DFT results

cubic OsAl (Pm-3m, #221), vacancy-mediated migration of Y, substitutional on the Al site, paired with an Al vacancy, chemical potentials limited by the elemental phases or spontaneous vacancy formation, competing compounds neglected
functional: DFT (r2SCAN)
remark: this method missed its lab check; an upper bound; diffusion in real samples may be far faster
activation energy of diffusion with equilibrium vacancies (Os-rich): 5.97 eV
activation energy of diffusion with equilibrium vacancies (Al-rich): 6.86 eV

trigonal Nb₂N (P-31m, #162), vacancy-mediated migration of Na, substitutional on the Nb site, paired with a Nb vacancy, chemical potentials limited by the elemental phases or spontaneous vacancy formation, competing compounds neglected
functional: optB86b-vdW on r2SCAN geometries
remark: the same calculation in r2SCAN missed its lab check; diffusion in real samples may be far faster
activation energy of diffusion with equilibrium vacancies (Nb-rich): 6.28 eV
activation energy of diffusion with equilibrium vacancies (N-rich): 4.71 eV